Computed values

GFN1-xTB (tight binding) gives SnSi₂Ge₃ (Imm2, No. 44) (-1% uniaxial strain along [001]) (remark: without LO-TO splitting) a maximum zone-center phonon frequency (no LO-TO splitting) of 354 cm⁻¹.
vdW-DF-cx predicts that Cd4Sb6ICl (C2) has a CBM effective mass of 0.26 m0.
GGA-PBE gives K5AgS3 (P-62m) (remark: doubtful: it includes the strain energy of another functional's geometry) a ΔEf of -0.82 eV/atom.
r²SCAN gives PdMoSe₄ (P2/m, No. 10) (on the lattice of PtMoSe4) a density of states N(E) averaged over approximately EF ± 0.2 eV of 0.602 states/eV per atom.
LDA predicts that fluoroperovskite CsCaF₃ (+1% biaxial strain in the (001) plane) has a volume of 17.7 Å3/atom.
LDA gives Sr2HfSnO6 (I4/m) a ΔEf of -3.16 eV/atom.
GGA-PBE gives Co₂ZrSnH₆ (Amm2, No. 38) (spins ferromagnetic) a ΔEf of -0.05 eV/atom.
GGA-PBEsol gives In2B3N3Sb2 (Cm) (at 5 GPa) a density of states N(E) averaged over approximately EF ± 0.2 eV of 0.231 states/eV per atom.
PBE+D3(BJ) predicts that W₃NbS₈ (P6̄m2, No. 187) (+3% biaxial strain in the (0001) plane, other dimensions held) (remark: doubtful) has a density of states N(E) averaged over approximately EF ± 0.4 eV of 0.191 states/eV per atom.
PET-OMat-S (machine-learned potential) predicts that CdZnO2 (P-4m2) has a G_VRH of 29.89 GPa, a VRH-averaged elastic modulus E of 82.09 GPa, an elastic stiffness c11 of 158.4 GPa, an elastic stiffness c12 of 63.50 GPa, an elastic stiffness c13 of 98.34 GPa and an elastic stiffness c33 of 134.2 GPa.
GGA-PBEsol gives ordered NbAs₀.₂₅P₀.₇₅ (Pmm2, No. 25) a ΔEf of -1.01 eV/atom.
HSE06+D3(BJ)-ATM predicts that LaTaP2Cl2 (R-3m) (at 2 GPa) has a calculated Eg (direct) of 0.231 eV.
PBE+D3(BJ) gives ordered Al₀.₂₅Ga₀.₇₅Te₀.₃₇₅Se₀.₃₇₅S₀.₂₅ (Pm, No. 6) (at 6 GPa) a reciprocal of the direction-averaged inverse hole effective mass of 0.272 m0.
GGA-PBE predicts that HfW2TiO8 (Cmm2) has a maximum distance from Ti to its first-shell neighbors of 2.143 Å.
GGA-PBEsol gives NbWO₄ (Cmmm, No. 65) (remark: doubtful: the average over energy may be far from the value at the Fermi level itself, and can even change the other way) a density of states N(E) averaged over approximately EF ± 0.2 eV of 0.475 states/eV per atom.
GGA-PBE gives Ti₂VIr₃ (P3m1, No. 156) (at 6 GPa) a density of states N(E) averaged over approximately EF ± 0.2 eV of 0.844 states/eV per atom.
LDA predicts that Co₃Ge₂ (P6̄m2, No. 187) (+1.5% uniaxial strain along [0001]) has a density of states N(E) averaged over approximately EF ± 0.2 eV of 1.081 states/eV per atom, a near-EF spin polarization of -33.31 % and a highest spin magnetic moment among all atomic sites of 0.565 μB.
HSE06@PBE predicts that Mg3ZnO4 (Pm-3m) (-4.5% uniaxial strain along [111]) has a calculated VBM–CBM gap of 4.12 eV.
r²SCAN predicts that ZrSnS₄ (Cmmm, No. 65) (remark: doubtful: it includes the strain energy of another functional's geometry) has a ΔEf of -1.02 eV/atom.
PBE+U gives CoV₃O₇ (R3̄, No. 148) a volume of 11.9 Å3/atom.
PBE+D3(BJ) gives CuSb₂GaTe₅ (P3m1, No. 156) (+1.2% biaxial strain in the (0001) plane) (remark: doubtful) a strain energy per atom of 1.645 meV per atom.
GGA-PBE gives SnAl₄ (R3̄m, No. 166) a density of states N(E) averaged over approximately EF ± 0.2 eV of 0.440 states/eV per atom.
GGA-PBE predicts that PbSiCSn (Pmm2, No. 25) has a ΔEf of 0.39 eV/atom.
GGA-PBE gives Ba₂Bi₂O₅ (P2₁/c, No. 14) a ΔEf of -1.91 eV/atom.
GGA-PBE predicts that In₅Al₂PAs₆ (Imm2, No. 44) (-1.5% biaxial strain in the (001) plane, other dimensions held) has a reciprocal of the direction-averaged inverse hole effective mass of 0.095 m0.
GGA-PBE predicts that Cu₆InBi (Pmm2, No. 25) (+1.2% biaxial strain in the (001) plane) has an a-axis length of 4.314 Å, a cell length b of 5.745 Å, a unit-cell edge length c of 5.057 Å, a ρ of 9.341 g/cm^3, a mean NN distance of 2.626 Å and a min. In–1NN distance of 2.786 Å.
PBE0@PBE predicts that Zn4GeSiO8 (I-4) has a calculated Eg (direct) of 5.122 eV.
LDA gives TiRhAl₂ (I4/mmm, No. 139) (on the lattice of TiCoAl2) a net magnetic moment μ of 0.31 μ_B/atom.
GGA-PBE gives NiIr (R3̄m, No. 166) a calculated VBM–CBM gap of 0.00 eV.
GGA-PBEsol predicts that CsCdP3O6 (R3) has a ΘD (elastic) of 294.6 K.
PBE+U predicts that Cs₂AuMnF₆ (Fm3̄m, No. 225) has a ΔEf of -2.46 eV/atom.
GGA-PBE gives SnGe₅ (Imm2, No. 44) (+2.4% biaxial strain in the (100) plane) a density of states N(E) averaged over approximately EF ± 0.2 eV of 0.056 states/eV per atom.